{"formula": "a-GaZnO (Ga:Zn = 1:5)", "case": "O atom (bonded to 1 Ga and 2 Zn; 3.47 Å from the defect) at interstitial H (charge -1; as a hydroxyl; nearest metals Zn at 2.4 Å, Ga at 2.4 Å, Zn at 2.5 Å, Zn at 2.7 Å and Zn at 2.7 Å)", "xc": "HSE06 on r²SCAN geometries", "remark": "such values missed their lab check; a learned potential made the glass; metals trap two of the electrons, and in HSE06 such forms are almost never as stable as charge +1; includes a lasting rearrangement of the glass", "quadrupole coupling C_Q of ¹⁷O [MHz]": 3.46}
{"formula": "AlSb", "sg": "F-43m", "case": "Mo on Al's site, charge +1, 2 unpaired electrons, no free-carrier scattering, 1e20 defects/cm³, 300 K, relaxation-time approximation", "xc": "PBEsol (partly with r²SCAN force constants) + T-matrix and Boltzmann transport", "remark": "the same calculation in r2SCAN missed its lab check on dopants that give free carriers; the defect's scattering is probably a little low; leaves out scattering by the defect's spin or reorientation", "phonon frequency (below which 50% of the heat is carried) [THz]": 1.0, "phonon mean free path (below which 50% of the heat is carried) [nm]": 480}
{"formula": "In_As close to the HfO₂–InAs(001) interface, InAs In-terminated", "case": "8.2 Å into the InAs from interface 1, the upper cation-terminated (001) face of InAs against HfO₂, site bonded to 4 In", "xc": "TASK", "remark": "one site in one model; shallow levels aren't counted", "stable charge with the Fermi level at the VBM of InAs [e]": 1, "stable charge with the Fermi level at the CBM of InAs [e]": -1}
{"formula": "hexagonal MoP", "sg": "No. 187", "case": "molybdenum-site osmium (OsMo), rich limits from the elemental reference phases or the onset of spontaneous vacancy formation, neglecting secondary compound phases", "xc": "optB86b-vdW on r²SCAN geometries", "remark": "not checked against measurements", "solution energy (Mo-rich, Os from bulk Os) [eV]": 1.55, "solution energy (P-rich, Os from bulk Os) [eV]": 0.18}
{"formula": "3C-SiC", "case": "silicon-site copper (CuSi), 3C stacking, S = 1 center with charge -1, roughly C_3v-symmetric", "xc": "PBEsol on HSE06 geometries", "net spin on all the C atoms [electrons]": 1.33, "net spin on all the Cu atoms [electrons]": 0.49, "net spin on all the Si atoms [electrons]": 0.18}
{"formula": "diamond-cubic Ge", "sg": "Fd-3m", "case": "interstitial Mn, at the measured lattice, charge +2, spin 5/2, about Td symmetry, nucleus: Ge with 4 Ge at 2.45 to 2.53 Å and 1 Mn at 2.88 Å, 2.88 Å from the atom with the most spin, mean of 6 alike", "xc": "r²SCAN on HSE06 geometries", "remark": "the isotropic part lacks core polarization", "isotropic ⁷³Ge hyperfine coupling a [MHz]": -2.66, "axial ⁷³Ge hyperfine coupling b (A∥ = a + 2b) [MHz]": -0.51}
{"formula": "an O vacancy near the interface of Al2O3 on In-terminated InP(001)", "case": "1.1 Å into the amorphous Al2O3 from interface 1, the upper cation-terminated (001) face of InP against Al2O3, total charge +1, reaction: H in the O vacancy → the vacancy + H on a nearby anion", "xc": "HISS + transition-state theory with a kT/h prefactor", "remark": "one path at one site in one model; the products have a lower arrangement; the end differs between HSE06 and r2SCAN; not checked against measurements", "log10 of the zero-point-corrected reverse rate per second (at 125 °C)": 8.4, "log10 of the zero-point-corrected reverse rate per second (at 400 °C)": 10.5}
{"formula": "TiN(111), with a full layer of O in the places of the next N, and H on one O in three", "case": "surface O atom (bonded to 3 Ti; accepting an H bond from N; 0.1 Å below the adsorbate-free surface's top heavy atom; one of 3 alike) beside reacted Hf(NMe2)4 (turned into C8H27HfN4 (with H3 from the slab, on O)), coverage 0.62 per nm²", "xc": "r²SCAN on r²SCAN+rVV10 geometries", "remark": "an idealized termination; other products may be lower", "Bader charge of O (ground state) [e]": -1.28, "range of the initial-state O 1s shifts over the like atoms (highest less lowest) [eV]": 0.06}
{"formula": "reaction Cu(P(CH3)3)(Cp)* → Cu(Cp)* + P(CH3)3* on Al-terminated θ-CuAl2(001) precovered with 6.0 C2H5 per nm²", "case": "in-plane cell area 1.83 nm²", "xc": "r²SCAN+rVV10//rev-vdW-DF2", "remark": "the same calculation in rev-vdW-DF2 missed its lab check on clean surfaces' barriers; the surface itself rearranges; the layer rearranges into a higher form than its reference, and a lower one may exist; the search may have missed a lower arrangement of the layer; getting through the layer probably has a higher barrier", "energy of the transition state relative to the gas-phase reactant [eV]": 1.06}
{"formula": "diamond C(111):H surface (one H per top-layer C)", "case": "band of the skeletal bend at N bonded to two C and Hf (mixed with the skeletal bend at Hf bonded to C and three N; symmetric Hf-N stretch of N bonded to two C and Hf; one mode per cell) at the reacting site after the step C-H* + Hf(NMe2)4 → C-Hf(NMe2)3* + HNMe2, in-plane cell area of 0.9 nm²", "xc": "r²SCAN+rVV10", "remark": "the product may have lower forms", "harmonic wavenumber [cm-1]": 325, "harmonic wavenumber with D in place of H [cm-1]": 284}
{"formula": "baddeleyite-type HfO₂", "case": "hafnium-site tungsten adjacent to hafnium-site zirconium (WHf–ZrHf), charge 0, spin 1, about C1 symmetry, nucleus: Zr with 7 O at 2.04 to 2.27 Å, part of the defect, 3.91 Å from the atom with the most spin", "xc": "r²SCAN on HSE06 geometries", "remark": "not checked against measurements", "quadrupole coupling eQVzz/h of ⁹¹Zr [MHz]": -26.4}
{"formula": "gaseous Sc(OAc)3", "case": "name: tris(acetato)scandium", "xc": "binary-encounter-Bethe (BEB) theory on G0W0 levels//ωB97X-D3(BJ)", "remark": "not checked against measurements", "peak total electron-impact ionization cross section [Å²]": 26.3, "electron energy at the peak of the ionization cross section [eV]": 88}